Relaxed structures from a DFT study of P on C's site at the threading edge (a-type) dislocation in SiC (P63mc)

They can include metastable forms and reference structures, such as a clean host or a free molecule. Learned potentials proposed many of the starting structures, and made any amorphous part.

The defect in the dipole's cell (C239PSi240, charge +1), relaxed in r2SCAN:
480
Lattice="13.9724 -16.1839 0.0157 16.7774 16.1839 -0.0009 0 0 10.0766" pbc="T T T"
Si 19.751 -5.752 0.012
Si 3.01 -3.271 0.006
Si 8.902 -3.331 0.009
Si 11.846 -3.201 0.008
Si 9.938 -0.524 0.007
Si 23.472 -0.316 0.02
Si 4.053 2.11 0.011
Si 7.644 2.099 0.023
Si 10.84 2.243 0.003
Si 9.006 4.913 0.002
Si 21.197 5.218 0.007
Si 16.816 13.045 0.001
Si 4.808 -0.774 0.077
Si 7.111 -0.803 0.112
Si 19.768 2.733 0.055
Si 18.958 -0.427 0.158
C 5.958 -3.473 1.849
C 14.85 -13.966 1.9
C 10.431 -11.253 1.889
C 13.498 -11.277 1.898
C 16.631 -11.312 1.908
C 9.001 -8.594 1.883
C 12.038 -8.609 1.892
C 15.116 -8.593 1.9
C 18.234 -8.565 1.907
C 21.332 -8.539 1.91
C 7.485 -6.01 1.876
C 10.503 -5.965 1.887
C 13.527 -5.91 1.895
C 16.612 -5.853 1.899
C 22.901 -5.761 1.906
C 19.759 -5.724 1.912
C 8.906 -3.366 1.884
C 3.024 -3.265 1.887
C 11.847 -3.227 1.896
C 14.875 -3.172 1.899
C 18.001 -3.066 1.904
C 24.622 -3.082 1.907
C 21.39 -2.946 1.893
C 7.294 -0.759 1.937
C 4.677 -0.681 1.926
C 1.841 -0.493 1.875
C 10.025 -0.545 1.885
C 12.951 -0.457 1.889
C 15.939 -0.398 1.89
C 26.55 -0.413 1.899
C 29.601 -0.444 1.897
C 23.461 -0.31 1.896
C 18.891 -0.151 1.943
C 4.109 2.098 1.897
C 7.502 2.058 1.904
C 10.768 2.214 1.894
C 13.867 2.298 1.883
C 25.495 2.305 1.882
C 28.521 2.25 1.892
C 16.835 2.401 1.863
C 22.595 2.489 1.853
C 19.694 2.621 1.884
C 5.819 4.817 1.894
C 8.975 4.887 1.901
C 12.098 4.974 1.891
C 15.149 5.039 1.882
C 24.2 5.031 1.876
C 18.137 5.127 1.871
C 21.18 5.141 1.879
C 22.726 7.65 1.877
C 10.469 7.67 1.893
C 13.56 7.699 1.887
C 16.603 7.726 1.881
C 19.649 7.695 1.879
C 21.201 10.215 1.874
C 18.177 10.331 1.883
C 12.057 10.385 1.888
C 15.137 10.38 1.885
C 16.821 13.031 1.887
C 13.77 13.062 1.888
Si 13.219 -14.86 2.527
Si 11.925 -12.162 2.526
Si 15.022 -12.184 2.524
Si 10.502 -9.493 2.525
Si 13.565 -9.498 2.527
Si 16.671 -9.495 2.527
Si 19.789 -9.509 2.527
Si 9.001 -6.859 2.524
Si 5.949 -6.816 2.522
Si 12.027 -6.842 2.525
Si 15.089 -6.794 2.526
Si 18.212 -6.715 2.528
Si 21.326 -6.681 2.532
Si 7.454 -4.295 2.516
Si 4.451 -4.25 2.515
Si 10.417 -4.215 2.522
Si 13.401 -4.127 2.525
Si 16.494 -4.049 2.527
Si 26.148 -4.012 2.535
Si 22.979 -3.945 2.549
Si 19.715 -3.847 2.542
Si 5.976 -1.774 2.511
Si 8.722 -1.622 2.522
Si 3.194 -1.505 2.534
Si 11.555 -1.442 2.52
Si 14.527 -1.383 2.513
Si 17.602 -1.276 2.517
Si 24.937 -1.309 2.543
Si 28.019 -1.348 2.533
Si 5.714 0.976 2.471
Si 9.275 1.175 2.505
Si 2.376 1.255 2.506
Si 12.424 1.318 2.512
Si 15.451 1.387 2.506
Si 26.936 1.358 2.527
Si 18.368 1.529 2.483
Si 23.941 1.45 2.532
Si 4.211 3.914 2.502
Si 7.418 3.895 2.502
Si 10.587 4.018 2.511
Si 13.672 4.09 2.513
Si 25.656 4.074 2.523
Si 16.685 4.167 2.509
Si 22.664 4.243 2.53
Si 19.659 4.337 2.54
Si 8.927 6.723 2.517
Si 12.033 6.777 2.517
Si 15.095 6.814 2.517
Si 24.237 6.769 2.523
Si 18.118 6.86 2.521
Si 21.183 6.859 2.524
Si 19.665 9.42 2.521
Si 10.484 9.488 2.519
Si 13.588 9.484 2.518
Si 16.638 9.479 2.52
Si 15.262 12.148 2.519
Si 18.271 12.08 2.521
Si 17.072 14.805 2.517
Si 21.935 -1.274 2.651
Si 21.111 1.849 2.658
C 5.956 -1.863 4.327
C 13.266 -14.866 4.426
C 11.945 -12.17 4.42
C 15.039 -12.187 4.424
C 10.508 -9.503 4.415
C 13.573 -9.503 4.422
C 16.677 -9.496 4.429
C 19.791 -9.522 4.435
C 9.003 -6.871 4.406
C 12.026 -6.854 4.416
C 5.945 -6.828 4.401
C 15.086 -6.799 4.425
C 18.215 -6.717 4.435
C 21.326 -6.69 4.439
C 4.444 -4.279 4.387
C 7.454 -4.326 4.391
C 10.414 -4.241 4.405
C 13.382 -4.141 4.419
C 16.48 -4.056 4.43
C 26.169 -4.019 4.434
C 19.726 -3.825 4.444
C 8.749 -1.7 4.401
C 3.237 -1.527 4.407
C 11.515 -1.47 4.414
C 14.477 -1.409 4.411
C 28.076 -1.36 4.424
C 17.531 -1.329 4.395
C 22 -1.284 4.396
C 25.003 -1.309 4.424
C 5.66 1.056 4.417
C 9.253 1.175 4.423
C 2.413 1.259 4.417
C 12.375 1.307 4.418
C 26.982 1.347 4.42
C 15.401 1.377 4.412
C 23.979 1.428 4.409
C 18.306 1.572 4.388
C 21.128 1.703 4.391
C 4.215 3.923 4.412
C 7.41 3.868 4.415
C 10.575 4.006 4.415
C 13.657 4.074 4.413
C 25.667 4.061 4.416
C 16.672 4.159 4.408
C 22.677 4.229 4.403
C 19.648 4.312 4.4
C 8.922 6.708 4.419
C 12.031 6.763 4.417
C 15.093 6.803 4.411
C 18.115 6.849 4.403
C 21.179 6.846 4.4
C 24.24 6.765 4.406
C 19.663 9.407 4.398
C 10.49 9.472 4.422
C 13.597 9.475 4.415
C 16.645 9.47 4.406
C 15.288 12.138 4.41
C 18.289 12.069 4.4
C 17.124 14.789 4.411
C 22.986 -3.976 4.457
Si 14.882 -13.971 5.047
Si 10.447 -11.262 5.045
Si 13.514 -11.284 5.044
Si 16.637 -11.317 5.041
Si 9.005 -8.599 5.043
Si 12.042 -8.618 5.044
Si 15.117 -8.6 5.044
Si 18.235 -8.577 5.046
Si 21.33 -8.554 5.048
Si 7.481 -6.028 5.042
Si 10.497 -5.981 5.044
Si 13.516 -5.922 5.044
Si 16.604 -5.863 5.046
Si 19.761 -5.739 5.045
Si 5.953 -3.52 5.046
Si 8.894 -3.421 5.049
Si 3.05 -3.28 5.035
Si 11.815 -3.245 5.043
Si 14.84 -3.187 5.043
Si 17.984 -3.086 5.049
Si 24.654 -3.085 5.048
Si 4.791 -0.7 5.002
Si 12.878 -0.471 5.048
Si 26.62 -0.424 5.044
Si 23.521 -0.344 5.015
Si 7.49 2.015 5.039
Si 4.109 2.111 5.023
Si 10.739 2.208 5.038
Si 28.559 2.241 5.047
Si 13.824 2.287 5.041
Si 25.53 2.29 5.045
Si 16.784 2.409 5.049
Si 22.609 2.478 5.024
Si 19.718 2.581 5.003
Si 5.818 4.803 5.032
Si 8.964 4.864 5.028
Si 12.085 4.962 5.034
Si 15.135 5.033 5.037
Si 24.21 5.032 5.042
Si 18.134 5.123 5.044
Si 21.181 5.129 5.034
Si 22.723 7.643 5.04
Si 10.47 7.654 5.034
Si 13.561 7.691 5.036
Si 16.605 7.721 5.038
Si 19.648 7.69 5.038
Si 21.198 10.203 5.04
Si 18.187 10.326 5.036
Si 12.071 10.376 5.037
Si 15.152 10.373 5.037
Si 16.856 13.023 5.036
Si 13.808 13.056 5.035
Si 22.914 -5.784 5.055
Si 21.442 -2.935 5.061
Si 7.265 -1.02 5.097
Si 9.951 -0.562 5.064
Si 1.919 -0.503 5.057
Si 29.668 -0.453 5.053
Si 15.832 -0.386 5.05
Si 18.609 -0.086 5.057
C 18.931 -0.334 6.829
C 14.871 -13.967 6.942
C 13.507 -11.272 6.934
C 16.63 -11.308 6.936
C 10.444 -11.247 6.93
C 9.009 -8.576 6.923
C 12.041 -8.598 6.931
C 15.115 -8.59 6.937
C 18.234 -8.578 6.945
C 21.333 -8.55 6.947
C 7.486 -5.997 6.916
C 10.495 -5.946 6.925
C 13.519 -5.901 6.934
C 16.609 -5.855 6.941
C 19.752 -5.744 6.947
C 5.954 -3.498 6.907
C 8.869 -3.35 6.914
C 3.042 -3.279 6.904
C 11.812 -3.22 6.926
C 14.854 -3.169 6.932
C 17.994 -3.081 6.942
C 24.607 -3.067 6.946
C 5.133 -0.783 6.875
C 6.77 -0.808 6.889
C 2.043 -0.509 6.939
C 9.8 -0.549 6.941
C 12.86 -0.466 6.932
C 29.692 -0.451 6.94
C 15.898 -0.411 6.927
C 26.624 -0.422 6.933
C 23.588 -0.341 6.901
C 4.11 2.115 6.926
C 7.581 2.09 6.936
C 10.789 2.229 6.934
C 28.55 2.247 6.935
C 13.869 2.295 6.931
C 25.528 2.304 6.932
C 16.861 2.368 6.932
C 19.742 2.611 6.861
C 22.641 2.565 6.893
C 5.83 4.796 6.933
C 8.992 4.9 6.924
C 12.106 4.984 6.926
C 15.16 5.035 6.924
C 18.153 5.125 6.919
C 24.214 5.063 6.92
C 21.184 5.183 6.903
C 10.469 7.68 6.93
C 13.565 7.705 6.927
C 16.611 7.731 6.92
C 19.646 7.714 6.913
C 22.727 7.675 6.915
C 21.197 10.225 6.912
C 18.183 10.34 6.915
C 12.056 10.395 6.93
C 15.147 10.386 6.924
C 16.851 13.033 6.919
C 13.786 13.065 6.923
C 22.884 -5.744 6.955
C 21.316 -2.879 6.967
Si 20.163 0.889 7.257
Si 4.58 -2.491 7.546
Si 19.508 -2.099 7.546
Si 22.389 0.857 7.492
Si 21.199 3.492 7.539
Si 16.525 -13.111 7.57
Si 13.364 -13.049 7.568
Si 11.995 -10.369 7.565
Si 15.084 -10.393 7.565
Si 18.229 -10.433 7.567
Si 8.974 -10.307 7.564
Si 7.494 -7.708 7.563
Si 10.525 -7.701 7.564
Si 13.567 -7.693 7.564
Si 16.659 -7.678 7.566
Si 19.776 -7.616 7.567
Si 5.958 -5.18 7.563
Si 8.963 -5.094 7.567
Si 11.966 -5.005 7.563
Si 15.019 -4.972 7.563
Si 18.128 -4.903 7.563
Si 24.492 -4.869 7.567
Si 21.316 -4.784 7.571
Si 7.341 -2.545 7.569
Si 10.242 -2.329 7.564
Si 13.249 -2.258 7.562
Si 16.319 -2.208 7.561
Si 26.267 -2.193 7.566
Si 23.09 -2.083 7.566
Si 3.76 0.341 7.567
Si 8.083 0.338 7.587
Si 0.571 0.446 7.56
Si 11.221 0.454 7.569
Si 14.274 0.518 7.568
Si 25.195 0.536 7.562
Si 28.228 0.48 7.569
Si 17.274 0.608 7.568
Si 5.838 2.927 7.57
Si 9.118 3.093 7.558
Si 12.268 3.195 7.56
Si 27.085 3.175 7.566
Si 15.306 3.264 7.565
Si 24.148 3.336 7.558
Si 18.247 3.397 7.551
Si 7.386 5.772 7.554
Si 10.516 5.861 7.555
Si 13.607 5.921 7.557
Si 16.633 5.984 7.558
Si 19.658 6.004 7.558
Si 22.723 5.966 7.56
Si 21.19 8.516 7.559
Si 8.904 8.59 7.557
Si 12.019 8.596 7.556
Si 15.094 8.618 7.557
Si 18.14 8.599 7.556
Si 19.729 11.162 7.556
Si 13.636 11.287 7.555
Si 16.705 11.266 7.555
Si 18.427 13.903 7.555
Si 15.388 13.961 7.554
C 8.965 -10.301 9.446
C 7.497 -7.693 9.442
C 5.962 -5.15 9.434
C 8.981 -5.076 9.449
C 4.523 -2.478 9.428
C 7.4 -2.503 9.435
C 3.571 0.37 9.435
C 8.282 0.378 9.442
C 0.474 0.46 9.443
C 11.335 0.476 9.449
C 17.418 0.594 9.44
P 20.479 0.808 9.43
C 22.266 0.872 9.397
C 15.351 3.275 9.444
C 24.124 3.343 9.432
C 18.257 3.425 9.421
C 21.213 3.543 9.417
C 16.637 5.996 9.441
C 19.661 6.016 9.438
C 22.731 5.984 9.437
C 21.195 8.525 9.441
C 15.09 8.627 9.448
C 18.136 8.604 9.444
C 19.715 11.167 9.445
C 16.687 11.275 9.449
C 18.376 13.915 9.446
C 15.339 13.969 9.449
C 16.496 -13.101 9.473
C 13.327 -13.039 9.462
C 11.982 -10.36 9.457
C 15.073 -10.386 9.466
C 18.229 -10.433 9.474
C 10.527 -7.692 9.452
C 13.569 -7.682 9.461
C 16.661 -7.675 9.467
C 19.776 -7.604 9.475
C 22.877 -7.586 9.476
C 11.983 -4.987 9.458
C 15.037 -4.957 9.462
C 18.134 -4.906 9.466
C 24.478 -4.862 9.469
C 21.314 -4.781 9.476
C 10.295 -2.304 9.453
C 13.302 -2.238 9.459
C 16.37 -2.191 9.463
C 26.219 -2.187 9.468
C 19.526 -2.123 9.482
C 23.04 -2.08 9.472
C 14.37 0.533 9.453
C 25.099 0.548 9.46
C 28.153 0.49 9.461
C 5.844 2.887 9.467
C 9.154 3.11 9.465
C 12.311 3.21 9.456
C 27.05 3.187 9.452
C 7.388 5.776 9.461
C 10.528 5.872 9.458
C 13.621 5.93 9.45
C 12.017 8.605 9.454
C 13.617 11.295 9.451
Si 14.823 -13.962 10.087
Si 13.488 -11.266 10.085
Si 16.614 -11.304 10.088
Si 10.428 -11.236 10.082
Si 9.004 -8.566 10.082
Si 12.037 -8.59 10.083
Si 15.11 -8.587 10.084
Si 18.232 -8.576 10.085
Si 21.333 -8.544 10.088
Si 7.487 -5.973 10.081
Si 10.504 -5.938 10.082
Si 13.528 -5.891 10.082
Si 16.612 -5.858 10.082
Si 22.886 -5.744 10.084
Si 5.954 -3.434 10.064
Si 14.883 -3.157 10.083
Si 18.005 -3.108 10.081
Si 24.589 -3.063 10.086
Si 21.325 -2.926 10.077
Si 1.913 -0.497 10.069
Si 12.942 -0.448 10.082
Si 15.975 -0.396 10.082
Si 26.55 -0.409 10.088
Si 29.616 -0.441 10.088
Si 13.917 2.312 10.076
Si 25.489 2.318 10.08
Si 28.506 2.256 10.084
Si 16.909 2.384 10.069
Si 22.607 2.574 10.071
Si 5.829 4.795 10.071
Si 12.122 4.998 10.076
Si 15.174 5.051 10.074
Si 24.205 5.069 10.078
Si 18.16 5.157 10.074
Si 10.475 7.687 10.074
Si 13.567 7.716 10.074
Si 16.61 7.744 10.076
Si 19.651 7.732 10.079
Si 22.734 7.692 10.079
Si 21.202 10.247 10.078
Si 18.173 10.346 10.078
Si 12.049 10.403 10.072
Si 15.135 10.396 10.075
Si 13.755 13.075 10.074

The defect in the dipole's cell (C239PSi240, charge +1), relaxed in r2SCAN:
480
Lattice="13.9724 -16.1839 0.0157 16.7774 16.1839 -0.0009 0 0 10.0766" pbc="T T T"
Si 3.01 -3.262 0.005
Si 8.91 -3.326 0.007
Si 9.95 -0.524 0.007
Si 16.018 -0.391 0.009
Si 26.503 -0.414 0.014
Si 23.347 -0.343 0.014
Si 4.049 2.112 0.009
Si 7.643 2.097 0.022
Si 9.004 4.91 0.001
Si 16.809 13.053 0
Si 4.812 -0.767 0.075
Si 7.119 -0.801 0.11
Si 19.161 -0.301 0.064
Si 19.622 2.414 0.064
Si 22.74 2.375 0.074
Si 21.179 5.451 0.111
C 5.962 -3.467 1.849
C 14.844 -13.964 1.899
C 10.426 -11.254 1.889
C 13.495 -11.275 1.897
C 16.627 -11.31 1.907
C 8.998 -8.596 1.882
C 12.038 -8.608 1.891
C 15.117 -8.589 1.899
C 18.234 -8.566 1.906
C 21.332 -8.545 1.909
C 7.488 -6.004 1.875
C 10.507 -5.966 1.885
C 13.533 -5.908 1.894
C 16.621 -5.847 1.898
C 22.901 -5.768 1.905
C 19.763 -5.731 1.911
C 8.915 -3.368 1.882
C 3.025 -3.258 1.887
C 11.857 -3.228 1.894
C 14.89 -3.169 1.896
C 18.026 -3.06 1.902
C 24.618 -3.092 1.907
C 21.389 -2.957 1.893
C 7.311 -0.764 1.932
C 4.683 -0.673 1.926
C 1.838 -0.49 1.874
C 10.04 -0.548 1.885
C 12.972 -0.459 1.89
C 15.98 -0.395 1.895
C 26.531 -0.418 1.902
C 29.591 -0.443 1.898
C 23.435 -0.331 1.897
C 18.955 -0.132 1.882
C 4.101 2.103 1.896
C 7.495 2.055 1.903
C 10.766 2.21 1.893
C 28.517 2.25 1.892
C 13.866 2.297 1.882
C 25.495 2.297 1.88
C 16.831 2.401 1.86
C 22.603 2.452 1.901
C 19.686 2.58 1.886
C 5.816 4.816 1.893
C 8.973 4.883 1.901
C 12.097 4.971 1.89
C 15.149 5.039 1.88
C 24.192 5.023 1.872
C 18.142 5.12 1.868
C 21.176 5.164 1.927
C 10.469 7.666 1.892
C 13.56 7.697 1.886
C 16.606 7.724 1.88
C 19.645 7.706 1.876
C 22.727 7.659 1.875
C 21.202 10.223 1.874
C 18.175 10.34 1.882
C 12.057 10.38 1.888
C 15.137 10.379 1.884
C 16.818 13.036 1.886
C 13.765 13.06 1.887
Si 13.214 -14.86 2.528
Si 11.922 -12.162 2.525
Si 15.018 -12.182 2.524
Si 10.501 -9.493 2.524
Si 13.567 -9.495 2.525
Si 16.671 -9.493 2.526
Si 19.788 -9.511 2.526
Si 9.004 -6.858 2.522
Si 5.952 -6.805 2.522
Si 12.033 -6.84 2.523
Si 15.097 -6.788 2.524
Si 18.216 -6.716 2.527
Si 21.328 -6.687 2.532
Si 7.459 -4.288 2.515
Si 4.453 -4.24 2.515
Si 10.426 -4.216 2.52
Si 13.415 -4.123 2.522
Si 16.512 -4.039 2.524
Si 22.975 -3.952 2.549
Si 26.144 -4.017 2.535
Si 19.726 -3.856 2.541
Si 5.985 -1.764 2.51
Si 8.736 -1.626 2.519
Si 3.196 -1.496 2.533
Si 11.573 -1.443 2.519
Si 14.558 -1.382 2.512
Si 28.007 -1.351 2.533
Si 17.674 -1.266 2.5
Si 24.917 -1.322 2.544
Si 5.698 0.991 2.473
Si 9.273 1.168 2.504
Si 2.37 1.259 2.506
Si 12.426 1.315 2.511
Si 15.453 1.386 2.506
Si 23.954 1.414 2.55
Si 26.934 1.352 2.528
Si 18.355 1.511 2.496
Si 4.207 3.918 2.502
Si 7.415 3.894 2.501
Si 10.586 4.014 2.51
Si 13.672 4.088 2.512
Si 25.652 4.067 2.522
Si 16.684 4.164 2.507
Si 22.664 4.223 2.525
Si 19.653 4.304 2.521
Si 8.927 6.718 2.516
Si 12.032 6.773 2.516
Si 15.095 6.813 2.516
Si 24.234 6.766 2.521
Si 18.12 6.856 2.518
Si 21.18 6.891 2.546
Si 19.662 9.433 2.521
Si 10.483 9.483 2.518
Si 13.587 9.482 2.517
Si 16.638 9.479 2.519
Si 15.26 12.149 2.518
Si 18.269 12.089 2.521
Si 17.066 14.809 2.516
Si 21.09 1.756 2.639
Si 21.903 -1.277 2.659
C 5.962 -1.855 4.326
C 13.262 -14.865 4.426
C 11.942 -12.171 4.42
C 15.035 -12.186 4.423
C 10.506 -9.504 4.414
C 13.574 -9.502 4.421
C 16.677 -9.495 4.428
C 19.791 -9.525 4.434
C 9.004 -6.872 4.405
C 12.03 -6.853 4.414
C 5.947 -6.821 4.401
C 15.093 -6.795 4.424
C 18.218 -6.72 4.433
C 21.329 -6.698 4.438
C 4.446 -4.271 4.386
C 7.458 -4.322 4.39
C 10.421 -4.242 4.403
C 13.393 -4.138 4.417
C 16.495 -4.048 4.428
C 26.168 -4.025 4.434
C 19.736 -3.839 4.443
C 8.758 -1.702 4.399
C 3.239 -1.521 4.407
C 11.528 -1.472 4.413
C 14.501 -1.409 4.409
C 28.067 -1.362 4.425
C 17.598 -1.318 4.394
C 21.982 -1.296 4.404
C 24.99 -1.32 4.427
C 5.651 1.063 4.417
C 9.252 1.171 4.421
C 2.409 1.262 4.416
C 12.375 1.304 4.417
C 26.982 1.342 4.42
C 15.398 1.376 4.41
C 23.996 1.397 4.409
C 18.286 1.55 4.389
C 21.124 1.671 4.377
C 4.211 3.925 4.411
C 7.407 3.865 4.414
C 10.574 4.003 4.414
C 13.657 4.073 4.412
C 25.662 4.055 4.416
C 16.672 4.157 4.406
C 22.673 4.215 4.393
C 19.648 4.283 4.391
C 8.922 6.703 4.419
C 12.032 6.76 4.416
C 15.095 6.802 4.41
C 18.12 6.844 4.402
C 24.235 6.76 4.407
C 21.176 6.869 4.4
C 19.662 9.416 4.398
C 10.492 9.466 4.422
C 13.598 9.472 4.414
C 16.647 9.469 4.406
C 15.286 12.137 4.41
C 18.289 12.076 4.4
C 17.12 14.792 4.411
C 22.987 -3.986 4.456
Si 14.878 -13.97 5.047
Si 10.443 -11.264 5.044
Si 13.511 -11.283 5.043
Si 16.634 -11.315 5.04
Si 9.003 -8.601 5.042
Si 12.043 -8.617 5.043
Si 15.119 -8.597 5.043
Si 18.236 -8.577 5.045
Si 21.331 -8.558 5.048
Si 7.485 -6.022 5.04
Si 10.501 -5.981 5.042
Si 13.522 -5.92 5.042
Si 16.612 -5.858 5.044
Si 19.766 -5.745 5.045
Si 5.957 -3.513 5.044
Si 8.902 -3.421 5.047
Si 3.05 -3.273 5.034
Si 11.826 -3.246 5.041
Si 14.855 -3.185 5.042
Si 18.007 -3.083 5.047
Si 24.65 -3.096 5.049
Si 4.795 -0.693 5.001
Si 12.893 -0.472 5.046
Si 15.858 -0.383 5.046
Si 23.503 -0.364 5.028
Si 26.606 -0.431 5.046
Si 7.487 2.014 5.039
Si 4.104 2.115 5.023
Si 10.739 2.205 5.037
Si 28.556 2.239 5.047
Si 13.822 2.285 5.04
Si 25.53 2.28 5.049
Si 16.778 2.408 5.049
Si 22.616 2.44 4.983
Si 19.708 2.532 4.99
Si 5.816 4.803 5.031
Si 8.963 4.86 5.027
Si 12.085 4.959 5.033
Si 15.135 5.032 5.035
Si 24.203 5.023 5.04
Si 18.138 5.111 5.038
Si 21.175 5.14 4.983
Si 10.471 7.65 5.034
Si 13.561 7.689 5.035
Si 16.607 7.718 5.036
Si 19.642 7.7 5.039
Si 22.726 7.651 5.042
Si 21.199 10.211 5.039
Si 18.185 10.333 5.035
Si 12.071 10.371 5.036
Si 15.151 10.372 5.036
Si 16.852 13.027 5.035
Si 13.803 13.053 5.034
Si 22.915 -5.791 5.054
Si 21.443 -2.949 5.063
Si 7.276 -1.021 5.096
Si 9.962 -0.564 5.062
Si 1.917 -0.499 5.056
Si 29.66 -0.453 5.053
Si 18.655 -0.077 5.112
C 22.66 2.521 6.838
C 19.704 2.56 6.844
C 21.179 5.21 6.846
C 14.866 -13.966 6.941
C 13.503 -11.271 6.933
C 16.626 -11.308 6.936
C 10.437 -11.249 6.929
C 9.006 -8.579 6.922
C 12.04 -8.598 6.929
C 15.116 -8.588 6.936
C 18.235 -8.579 6.944
C 21.333 -8.555 6.947
C 7.488 -5.992 6.914
C 10.498 -5.947 6.924
C 13.524 -5.9 6.932
C 16.616 -5.852 6.941
C 19.755 -5.749 6.945
C 5.956 -3.493 6.905
C 3.042 -3.273 6.903
C 8.875 -3.349 6.912
C 11.819 -3.221 6.925
C 14.865 -3.168 6.932
C 18.009 -3.077 6.942
C 24.603 -3.075 6.947
C 5.135 -0.78 6.874
C 6.775 -0.805 6.887
C 9.807 -0.55 6.939
C 2.037 -0.505 6.938
C 12.868 -0.468 6.931
C 15.904 -0.412 6.924
C 23.556 -0.35 6.913
C 26.603 -0.424 6.937
C 29.68 -0.45 6.941
C 18.94 -0.315 6.892
C 4.106 2.116 6.926
C 7.58 2.089 6.936
C 10.788 2.227 6.933
C 28.545 2.246 6.935
C 13.864 2.293 6.929
C 25.524 2.295 6.933
C 16.849 2.371 6.927
C 5.828 4.795 6.932
C 8.991 4.897 6.923
C 12.105 4.982 6.925
C 15.159 5.037 6.922
C 18.155 5.123 6.919
C 24.203 5.053 6.924
C 10.469 7.675 6.93
C 13.565 7.704 6.925
C 16.611 7.731 6.919
C 19.643 7.724 6.913
C 22.726 7.681 6.916
C 21.198 10.232 6.911
C 18.181 10.347 6.914
C 12.056 10.391 6.93
C 15.146 10.386 6.923
C 16.848 13.037 6.918
C 13.781 13.064 6.924
C 22.884 -5.752 6.955
C 21.319 -2.891 6.964
Si 21.195 3.471 7.267
Si 4.582 -2.486 7.545
Si 22.332 0.833 7.519
Si 20.116 0.893 7.528
Si 24.137 3.317 7.55
Si 18.237 3.391 7.549
Si 19.653 6.011 7.546
Si 22.717 5.97 7.549
Si 16.521 -13.109 7.569
Si 13.359 -13.049 7.567
Si 11.991 -10.369 7.564
Si 15.082 -10.39 7.564
Si 18.227 -10.433 7.566
Si 8.967 -10.312 7.564
Si 7.497 -7.702 7.56
Si 10.525 -7.702 7.563
Si 13.569 -7.691 7.563
Si 16.663 -7.674 7.565
Si 19.777 -7.618 7.566
Si 5.96 -5.174 7.562
Si 8.968 -5.091 7.565
Si 11.971 -5.006 7.561
Si 15.027 -4.969 7.562
Si 18.138 -4.897 7.563
Si 24.49 -4.876 7.568
Si 21.317 -4.791 7.57
Si 7.346 -2.542 7.567
Si 10.25 -2.329 7.562
Si 13.259 -2.259 7.56
Si 16.334 -2.206 7.56
Si 26.256 -2.198 7.566
Si 19.525 -2.092 7.553
Si 23.079 -2.099 7.566
Si 3.758 0.344 7.566
Si 8.089 0.339 7.585
Si 0.562 0.448 7.56
Si 11.229 0.452 7.568
Si 14.282 0.516 7.568
Si 25.161 0.527 7.564
Si 28.211 0.478 7.57
Si 17.269 0.611 7.576
Si 5.836 2.926 7.569
Si 9.118 3.091 7.557
Si 12.265 3.193 7.559
Si 27.081 3.171 7.564
Si 15.298 3.265 7.562
Si 7.385 5.77 7.553
Si 10.515 5.858 7.554
Si 13.605 5.92 7.555
Si 16.632 5.982 7.557
Si 21.189 8.525 7.557
Si 8.904 8.585 7.557
Si 12.018 8.593 7.555
Si 15.092 8.617 7.555
Si 18.134 8.609 7.554
Si 19.727 11.17 7.555
Si 13.633 11.285 7.554
Si 16.7 11.272 7.554
Si 18.424 13.908 7.554
Si 15.38 13.962 7.553
C 8.953 -10.308 9.446
C 7.511 -7.673 9.438
C 5.965 -5.143 9.434
C 8.989 -5.069 9.447
C 4.525 -2.472 9.428
C 7.405 -2.501 9.432
C 3.568 0.372 9.434
C 8.291 0.378 9.44
C 11.346 0.475 9.449
C 17.441 0.615 9.443
C 22.037 0.81 9.42
C 20.403 0.851 9.419
C 15.327 3.283 9.44
C 24.135 3.316 9.43
C 18.242 3.391 9.419
P 21.195 3.55 9.4
C 13.618 5.932 9.449
C 16.645 5.986 9.441
C 22.742 6.021 9.435
C 19.631 6.064 9.433
C 21.193 8.537 9.441
C 15.088 8.624 9.447
C 18.118 8.629 9.44
C 19.713 11.175 9.445
C 16.68 11.285 9.447
C 18.373 13.919 9.445
C 15.33 13.972 9.448
C 14.434 -15.723 9.459
C 16.492 -13.1 9.472
C 13.325 -13.038 9.461
C 11.977 -10.359 9.456
C 15.071 -10.382 9.465
C 18.227 -10.433 9.473
C 10.527 -7.694 9.45
C 13.571 -7.68 9.46
C 16.666 -7.667 9.466
C 19.776 -7.606 9.473
C 22.876 -7.592 9.475
C 11.989 -4.988 9.456
C 15.045 -4.953 9.46
C 18.15 -4.883 9.466
C 24.477 -4.87 9.469
C 21.315 -4.79 9.476
C 10.304 -2.303 9.451
C 13.314 -2.24 9.457
C 16.389 -2.184 9.462
C 26.207 -2.191 9.468
C 19.577 -2.081 9.478
C 23.029 -2.114 9.471
C 14.389 0.533 9.455
C 25.027 0.544 9.463
C 28.124 0.49 9.463
C 5.84 2.885 9.466
C 9.151 3.107 9.465
C 12.304 3.209 9.455
C 27.057 3.187 9.45
C 7.386 5.773 9.46
C 10.527 5.869 9.458
C 12.015 8.601 9.453
C 13.613 11.294 9.45
Si 14.819 -13.96 10.086
Si 13.485 -11.264 10.084
Si 16.611 -11.303 10.086
Si 10.425 -11.236 10.082
Si 9.004 -8.567 10.081
Si 12.039 -8.589 10.082
Si 15.113 -8.581 10.082
Si 18.233 -8.575 10.084
Si 21.332 -8.548 10.087
Si 7.495 -5.957 10.081
Si 10.508 -5.937 10.081
Si 13.535 -5.887 10.08
Si 16.625 -5.843 10.08
Si 19.755 -5.752 10.087
Si 22.885 -5.75 10.084
Si 5.958 -3.426 10.063
Si 11.856 -3.201 10.083
Si 14.9 -3.15 10.08
Si 18.038 -3.066 10.08
Si 24.581 -3.072 10.087
Si 21.325 -2.935 10.073
Si 1.906 -0.493 10.068
Si 12.96 -0.449 10.081
Si 29.596 -0.439 10.088
Si 10.837 2.24 10.079
Si 13.907 2.309 10.074
Si 25.509 2.309 10.076
Si 28.506 2.254 10.084
Si 16.869 2.386 10.06
Si 5.827 4.794 10.07
Si 12.12 4.995 10.075
Si 15.169 5.053 10.073
Si 18.168 5.129 10.073
Si 24.193 5.054 10.077
Si 10.474 7.683 10.073
Si 13.564 7.715 10.073
Si 16.608 7.74 10.075
Si 22.752 7.731 10.076
Si 19.625 7.776 10.076
Si 21.202 10.261 10.078
Si 12.047 10.399 10.072
Si 15.132 10.397 10.074
Si 18.164 10.365 10.077
Si 13.747 13.076 10.073
